sapphire (Al2O3), C–La complex (CAl–LaAl), charge -2, spin 1/2, about C1 symmetry, nucleus: O with 4 Al at 1.84 to 1.99 Å, 2.37 Å from the atom with the most spin by DD-PBE0 on HSE06 geometries -> isotropic ¹⁷O hyperfine coupling a -25.0 MHz, axial ¹⁷O hyperfine coupling b (A∥ = a + 2b) -6.04 MHz, quadrupole coupling eQVzz/h of ¹⁷O 2.62 MHz, net spin on the atom (in its Voronoi cell) 0.036 electrons
monoclinic ZrO2, Ga–Ta complex (GaZr–TaZr), charge +1, spin 1/2, about C1 symmetry, nucleus: O with 1 Ga at 1.91 Å and 2 Zr at 2.04 to 2.15 Å, 2.74 Å from the atom with the most spin by HSE06 (remark: a lower, rearranged state exists) -> isotropic ¹⁷O hyperfine coupling a -4.02 MHz, axial ¹⁷O hyperfine coupling b (A∥ = a + 2b) -4.03 MHz, quadrupole coupling eQVzz/h of ¹⁷O -2.49 MHz, field-gradient asymmetry η 0.19, net spin on the atom (in its Voronoi cell) 0.021 electrons, net s spin on the atom (in its PAW sphere) 0.001 electrons